Calculated properties

At the DFT (r2SCAN) level, TaRuP (tantalum ruthenium phosphide) (space group Pnma) shows a volume per atom of 13.9 Å³ per atom.

At the r2SCAN+rVV10 level, CaCuBO3 (space group P2_1/m) shows a volume per atom of 11.5 Å³ per atom.